Ir3Si in I4/mcm, In substituting for Ir (13-fold site), 1 in 24
functional: r²SCAN+SOC
DOS within ~0.4 eV of E_F: 0.520 states/eV per atom

HfTiAg₂ in P4mm
functional: r2SCAN meta-GGA
cell length a: 3.351 angstrom
c-axis length: 6.447 angstrom
calculated density: 10.14 g cm⁻³
nearest-neighbor distance averaged over all atoms: 2.830 angstrom
shortest nearest-neighbor distance: 2.796 angstrom

Mg₂VIn₃S₈ in R3̄m, neutral native Mg interstitial, 28-atom simulation cell, with respect to the elemental phases
functional: WC
remark: doubtful: it includes the strain energy of another functional's geometry
formation energy E_f: -1.36 eV

Ir7Cu in Fm-3m, neutral Ir-on-Cu antisite, 32-atom cell
functional: r²SCAN+SOC
DOS within ~0.4 eV of E_F: 0.986 states/eV per atom

RbSnCl₃ (rubidium tin trichloride) in R3̄, neutral Sn-on-Cl antisite, supercell size: 30 atoms
functional: HSE06 hybrid DFT
calculated largest E_g near the Fermi energy: 1.829 eV
calculated energy separation between the highest filled and lowest empty states: 1.074 eV
total spin moment m_s of the cell: 1 Bohr magnetons
largest local spin magnetic moment μ_spin: 0.321 Bohr magnetons

In₄AlBP₄As₂ in P1
functional: r2SCAN meta-GGA
hole conductivity effective mass (directional harmonic mean): 0.187 m₀
E_mix (ref. In₂BP₂As and In₂AlP₂As, both Cm): 3.438 meV/atom

Cs₂CdAsH in P2₁/m
functional: DFT (PBEsol)
volume: 33.2 Å^3/atom

Hf₃Zr₂S₉Te in Cm
functional: r²SCAN+D3(BJ)
volume: 23.7 Å^3/atom

Sc₂O₂ClBr in Pmm2
functional: evGW0@r²SCAN
calculated smallest direct gap: 7.091 eV

BaBiBO₄ (barium bismuth oxyborate) in P1̄, neutral B vacancy, 28-atom simulation cell, with respect to the elemental phases
functional: SevenNet-0 (machine-learned potential)
formation energy E_f: 8.87 eV

Ba₄Ta₂O₉ in P6₃/m, substitutional H impurity at the O site (5-fold site), site fraction 1/18
functional: r2SCAN meta-GGA
total spin moment m_s of the cell: 1 Bohr magnetons
largest local spin magnetic moment μ_spin: 0.148 Bohr magnetons

Ti₂Sn₃SSe₉ in P1, neutral Sn vacancy (site 2 of 3), 30-atom simulation cell, with respect to the elemental phases
functional: r²SCAN+D3(BJ)
remark: doubtful: it includes the strain energy of another functional's geometry
formation energy E_f: 3.31 eV

FeSi₂ (iron disilicide), (110) film, ~8 Å thick
functional: DFT (PBEsol)
DOS within ~0.2 eV of E_F: 0.709 states/eV per atom

K₃CrH₆ (110) in Fm3̄m, film 5.9 angstroms in thickness
functional: HSE12s
calculated band gap: 3.79 eV

KScSeTe (112̄0) in R3m, film 8.2 angstroms in thickness
functional: HLE17
ionization energy: 5.47 eV

In5Al3N8 in Pm, neutral In vacancy (site 2 of 4), 32-atom cell
functional: HISS
calculated largest E_g near the Fermi energy: 1.906 eV
calculated energy separation between the highest filled and lowest empty states: 1.906 eV
total spin moment m_s of the cell: 3 Bohr magnetons
largest local spin magnetic moment μ_spin: 0.697 Bohr magnetons

ZrCoC (101̄0) in P6̄2m, film 15.4 angstroms in thickness
functional: HSE12s
DOS within ~0.2 eV of E_F: 0.175 states/eV per atom
spin polarization around the Fermi energy: 44.85 %
largest local spin magnetic moment μ_spin: 2.213 Bohr magnetons

Cr₃Co (001) in Cmcm, film 4.0 angstroms in thickness
functional: PBEsol+DMFT
largest long-lived d-shell local moment in the paramagnetic state: 0.979 Bohr magnetons
max. instantaneous d moment: 2.364 Bohr magnetons
quasiparticle mass renormalisation: 1.932

MgPt₆Sn in P4/mmm, neutral Mg vacancy, supercell size: 32 atoms
functional: optB88-vdW
DOS within ~0.4 eV of E_F: 0.681 states/eV per atom

Ce₂Ru₂Al in Cmce
functional: r2SCAN meta-GGA
calculated band gap: 0.00 eV

Cr2Pt6B, (111) film, about 14 Å thick (on the ordered crystal's own axes), with W for the outermost Cr
functional: HSE06 hybrid DFT
net magnetic moment μ: 0.66 μB per atom

Zr2PtGa3 in P63/mmc, neutral B interstitial, 36-atom cell
functional: HSE06 hybrid DFT
DOS within ~0.4 eV of E_F: 0.479 states/eV per atom

Y₅Zr₃N₈ in R3̄m, neutral Y vacancy (site 2 of 3), 32-atom simulation cell, with respect to the elemental phases
functional: DFT (PBEsol)
formation energy E_f: 5.26 eV

Sr2Rh5Sb4 in Fmmm, Sn substituting for Sb, 1 in 12
functional: DFT (PBEsol)
DOS within ~0.4 eV of E_F: 0.532 states/eV per atom